Computed values

We ran r2SCAN meta-GGA on interstitial H (charge 0; with a neutral H atom or a hole on O) in a-InGaZnO₄ (cooling rate 270 K/ps) (remark: not checked against measurements; a learned potential made the glass; such forms are almost never the stable ones; some sites aren't minima in HSE06; most sites ionize in HSE06) and found that its standard deviation of the full EPR spectrum due to In, Ga and H hyperfine coupling, averaged over 8 sites is 19.4 mT, its rms width of the whole ESR spectrum from In, Ga and H hyperfine splittings (smallest of 8 sites) is 9.9 mT, its maximum standard deviation of the full EPR spectrum due to In, Ga and H hyperfine coupling among 8 sites is 30.9 mT and its 1σ dispersion across 8 sites of the root-mean-square width of the complete electron paramagnetic resonance spectrum from In, Ga and H hyperfine couplings is 6.9 mT. We ran HSE06 on r2SCAN geometries on an O vacancy (charge +1; the missing O was bonded to 1 In, 1 Ga and 1 Zn; nearest metals Ga at 2.0 Å, Zn at 2.2 Å, In at 2.3 Å, In at 2.9 Å and Zn at 3.2 Å) in a-In–Ga–Zn–O with cation ratio In:Ga:Zn = 2:1:3 (remark: not checked against measurements; a learned potential made the glass; this form is never the stable one in HSE06) and found that its second-moment width √M2 of the full In, Ga and H ESR hyperfine envelope is 66.7 mT, its rms width of the whole ESR spectrum from In, Ga and H hyperfine coupling with the dominant nucleus omitted is 25.1 mT and its spin participation ratio (as a fraction of a cell of about 160 atoms) is 0.043. We ran r2SCAN meta-GGA on an O vacancy holding one H (charge 0; as H on metal; the missing O was bonded to 3 Ga; nearest metals Ga at 1.8 Å, Ga at 2.0 Å, Ga at 2.1 Å, Ga at 3.2 Å and Ga at 3.4 Å) in amorphous Ga-Zn oxide (Ga:Zn = 5:1) (remark: not checked against measurements; a learned potential made the glass; it may ionize in a larger cell; this form is never the stable one in HSE06) and found that its second-moment width √M2 of the full In, Ga and H ESR hyperfine envelope is 174.4 mT, its rms width of the whole ESR spectrum from In, Ga and H hyperfine coupling with the dominant nucleus omitted is 12.9 mT and its spin participation ratio (as a fraction of a cell of about 170 atoms) is 0.023. When an O vacancy (charge +1; the missing O was bonded to 2 In and 2 Zn; nearest metals In at 1.9 Å, Zn at 2.2 Å, In at 2.3 Å, Zn at 2.6 Å and In at 3.4 Å) in a-In–Ga–Zn–O with cation ratio In:Ga:Zn = 4:2:3 is calculated with r2SCAN meta-GGA (remark: not checked against measurements; a learned potential made the glass; this form is never the stable one in HSE06), the second-moment width √M2 of the full In, Ga and H ESR hyperfine envelope is 278.5 mT, the rms width of the whole ESR spectrum from In, Ga and H hyperfine coupling with the dominant nucleus omitted is 116.7 mT and the spin participation ratio (as a fraction of a cell of about 170 atoms) is 0.055. When interstitial H (charge 0; as H on metal; nearest metals In at 2.0 Å, In at 2.1 Å, Zn at 3.1 Å, In at 3.2 Å and In at 3.5 Å) in amorphous InZnO_x (In/Zn = 5/1) is calculated with HSE06 on r2SCAN geometries (remark: not checked against measurements; a learned potential made the glass; the structure isn't a minimum in HSE06; this form is never the stable one in HSE06), the second-moment width √M2 of the full In, Ga and H ESR hyperfine envelope is 51.4 mT, the rms width of the whole ESR spectrum from In, Ga and H hyperfine coupling with the dominant nucleus omitted is 36.0 mT and the spin participation ratio (as a fraction of a cell of about 170 atoms) is 0.031. We ran LAK on r2SCAN geometries on an O vacancy (charge +1; the missing O was bonded to 1 In and 2 Ga; nearest metals Ga at 1.8 Å, Ga at 1.9 Å, In at 2.7 Å, Zn at 3.4 Å and In at 3.5 Å) in a-In–Ga–Zn–O with cation ratio In:Ga:Zn = 1:3:2 (remark: not checked against measurements; a learned potential made the glass; this form is never the stable one in HSE06) and found that its second-moment width √M2 of the full In, Ga and H ESR hyperfine envelope is 46.3 mT, its rms width of the whole ESR spectrum from In, Ga and H hyperfine coupling with the dominant nucleus omitted is 32.5 mT and its spin participation ratio (as a fraction of a cell of about 170 atoms) is 0.054. When an O vacancy (charge +1; the missing O was bonded to 2 In and 1 Zn; nearest metals In at 2.0 Å, Zn at 2.1 Å, In at 2.3 Å, In at 3.1 Å and Zn at 3.8 Å) in amorphous InZnO_x (In/Zn = 1/1) is calculated with LAK on r2SCAN geometries (remark: not checked against measurements; a learned potential made the glass; it may ionize in a larger cell; this form is never the stable one in HSE06), the second-moment width √M2 of the full In, Ga and H ESR hyperfine envelope is 528.9 mT, the rms width of the whole ESR spectrum from In, Ga and H hyperfine coupling with the dominant nucleus omitted is 11.8 mT and the spin participation ratio (as a fraction of a cell of about 160 atoms) is 0.036. When an O vacancy (charge +1; the missing O was bonded to 1 In and 3 Zn; nearest metals Zn at 1.9 Å, Zn at 2.5 Å, In at 2.5 Å, Zn at 2.7 Å and Zn at 3.0 Å) in amorphous InZnO_x (In/Zn = 1/2) is calculated with HSE06 on r2SCAN geometries (remark: not checked against measurements; a learned potential made the glass; this form is never the stable one in HSE06), the second-moment width √M2 of the full In, Ga and H ESR hyperfine envelope is 202.5 mT, the rms width of the whole ESR spectrum from In, Ga and H hyperfine coupling with the dominant nucleus omitted is 4.1 mT and the spin participation ratio (as a fraction of a cell of about 160 atoms) is 0.051. We ran LAK on r2SCAN geometries on an O vacancy holding two H (charge +1; as H2; the missing O was bonded to 3 Ga; nearest metals Ga at 2.2 Å, Ga at 2.2 Å, Ga at 2.5 Å, In at 3.5 Å and Ga at 3.7 Å) in amorphous InGaO_x (In/Ga = 1/5) (remark: not checked against measurements; a learned potential made the glass; it may ionize in a larger cell; this form is never the stable one in HSE06) and found that its second-moment width √M2 of the full In, Ga and H ESR hyperfine envelope is 63.2 mT, its rms width of the whole ESR spectrum from In, Ga and H hyperfine coupling with the dominant nucleus omitted is 38.0 mT and its spin participation ratio (as a fraction of a cell of about 180 atoms) is 0.054. When an O vacancy (charge +1; the missing O was bonded to 3 In and 1 Ga; nearest metals Ga at 2.1 Å, In at 2.1 Å, In at 2.3 Å, In at 2.5 Å and Ga at 3.3 Å) in amorphous InGaO_x (In/Ga = 1/1) is calculated with r2SCAN meta-GGA (remark: not checked against measurements; a learned potential made the glass; this form is never the stable one in HSE06), the second-moment width √M2 of the full In, Ga and H ESR hyperfine envelope is 234.5 mT, the rms width of the whole ESR spectrum from In, Ga and H hyperfine coupling with the dominant nucleus omitted is 46.1 mT and the spin participation ratio (as a fraction of a cell of about 180 atoms) is 0.058. We ran HSE06 on r2SCAN geometries on an O vacancy (charge +1; the missing O was bonded to 3 Ga; nearest metals Ga at 1.7 Å, Ga at 2.0 Å, Ga at 2.1 Å, Ga at 2.8 Å and Ga at 3.4 Å) in amorphous In-Ga-Zn oxide (In:Ga:Zn = 1:4:1) (remark: not checked against measurements; a learned potential made the glass; this form is never the stable one in HSE06) and found that its second-moment width √M2 of the full In, Ga and H ESR hyperfine envelope is 83.4 mT, its rms width of the whole ESR spectrum from In, Ga and H hyperfine coupling with the dominant nucleus omitted is 18.5 mT and its spin participation ratio (as a fraction of a cell of about 170 atoms) is 0.032. We ran LAK on r2SCAN geometries on an O vacancy (charge +1) in a-In–Ga–Zn–O with cation ratio In:Ga:Zn = 5:1:6 (remark: not checked against measurements; a learned potential made the glass; such forms are almost never the stable ones; most sites may ionize in a larger cell) and found that its standard deviation of the full EPR spectrum due to In, Ga and H hyperfine coupling, averaged over 19 sites is 184.3 mT, its rms width of the whole ESR spectrum from In, Ga and H hyperfine splittings (smallest of 19 sites) is 13.0 mT, its maximum standard deviation of the full EPR spectrum due to In, Ga and H hyperfine coupling among 19 sites is 487.6 mT and its 1σ dispersion across 19 sites of the root-mean-square width of the complete electron paramagnetic resonance spectrum from In, Ga and H hyperfine couplings is 144.7 mT. When an O vacancy (charge +1; the missing O was bonded to 1 In and 2 Ga; nearest metals Ga at 1.7 Å, Ga at 1.9 Å, In at 2.6 Å, Ga at 3.1 Å and Zn at 3.4 Å) in a-In–Ga–Zn–O with cation ratio In:Ga:Zn = 2:1:2 is calculated with HSE06 on r2SCAN geometries (remark: not checked against measurements; a learned potential made the glass; this form is never the stable one in HSE06), the second-moment width √M2 of the full In, Ga and H ESR hyperfine envelope is 56.9 mT, the rms width of the whole ESR spectrum from In, Ga and H hyperfine coupling with the dominant nucleus omitted is 34.9 mT and the spin participation ratio (as a fraction of a cell of about 160 atoms) is 0.048. When an O vacancy (charge +1; the missing O was bonded to 1 Ga and 3 Zn; nearest metals Zn at 1.6 Å, Zn at 1.7 Å, Zn at 2.4 Å, Ga at 3.1 Å and Ga at 3.3 Å) in amorphous GaZnO_x (Ga/Zn = 1/1) is calculated with HSE06 on r2SCAN geometries (remark: not checked against measurements; a learned potential made the glass; this form is never the stable one in HSE06), the second-moment width √M2 of the full In, Ga and H ESR hyperfine envelope is 2.1 mT, the rms width of the whole ESR spectrum from In, Ga and H hyperfine coupling with the dominant nucleus omitted is 1.5 mT and the spin participation ratio (as a fraction of a cell of about 160 atoms) is 0.042. We ran r2SCAN meta-GGA on an O vacancy (charge +1; the missing O was bonded to 3 Ga; nearest metals Ga at 1.5 Å, Ga at 2.2 Å, Ga at 2.6 Å, Zn at 3.3 Å and Ga at 3.3 Å) in amorphous Ga-Zn oxide (Ga:Zn = 2:1) (remark: not checked against measurements; a learned potential made the glass; this form is never the stable one in HSE06) and found that its second-moment width √M2 of the full In, Ga and H ESR hyperfine envelope is 70.5 mT, its rms width of the whole ESR spectrum from In, Ga and H hyperfine coupling with the dominant nucleus omitted is 33.8 mT and its spin participation ratio (as a fraction of a cell of about 170 atoms) is 0.047. We ran HSE06 on r2SCAN geometries on an O vacancy holding one H (charge 0; as H on metal; the missing O was bonded to 1 Ga and 3 Zn; nearest metals Ga at 1.7 Å, Zn at 2.1 Å, Zn at 2.1 Å, Zn at 2.5 Å and Ga at 3.2 Å) in amorphous GaZnO_x (Ga/Zn = 1/5) (remark: not checked against measurements; a learned potential made the glass; this form is never the stable one in HSE06) and found that its second-moment width √M2 of the full In, Ga and H ESR hyperfine envelope is 89.1 mT, its rms width of the whole ESR spectrum from In, Ga and H hyperfine coupling with the dominant nucleus omitted is 1.1 mT and its spin participation ratio (as a fraction of a cell of about 150 atoms) is 0.034.